methyl-terminated OSG (SiCOH) with Me/Si ≈ 0.33 (Si30C10O55H30 cell), reaction Si-O + H2O → Si-OH + H-O of one molecule with one Si-O bond, at one 1.6 Å bond picked as typical, with the attacked Si bonded to 4 O, and the leaving O to 2 Si at an angle of 164° to the bond, at the transition state
functional: r2SCAN+rVV10
remark: the glass is a bond-switching model; a higher saddle may lie on the way
magnitude of the imaginary frequency with all other glass atoms fixed: 73 cm-1
Si(attacked)–O(leaving) distance: 1.86 Å
distance from the molecule-derived O to the attacked Si site: 1.78 Å
distance between the O of the molecule and the transferred H: 1.53 Å
leaving O–transferred H separation: 1.04 Å

B- and P-doped silica glass with B:P:Si = 3:2:14 (simulated as Si28B6P4O75), reaction B-O + HCl → B-Cl + H-O of one molecule with one B-O bond, at one 1.36 Å bond picked as typical, with the attacked B bonded to 3 O, and the leaving O to 1 B and 1 Si at an angle of 137° to the bond, at the transition state
functional: r2SCAN+rVV10
remark: the glass is a bond-switching model; the attacked bond doesn't fully break
magnitude of the imaginary frequency with all other glass atoms fixed: 593 cm-1
B(attacked)–O(leaving) distance: 1.47 Å
distance from the molecule-derived Cl to the attacked B site: 2.65 Å
distance between the Cl of the molecule and the transferred H: 1.77 Å
leaving O–transferred H separation: 1.12 Å